Calculated properties

HSE06 gives KInSe2 [C2/c, #15] an energy of formation of -1.0 eV/atom.

r²SCAN gives C15 Laves phase CeIr2 a volume of 18 Å³/atom.

rev-vdW-DF2 gives alpha-Mn3O4 a spin moment of Mn of 3.69 μB. When Mn3O4 (I41/amd) is measured, the ordered moment is 4.34 μB (hausmannite, for Mn, 4.7 K, tetrahedral A site).

r²SCAN+D4 predicts that BaSi2O5 [Pnma] has an energy of formation of -3.2 eV/atom. When BaSi2O5 (Pnma) is measured, the formation enthalpy is -2553.1 kJ/mol (298 K).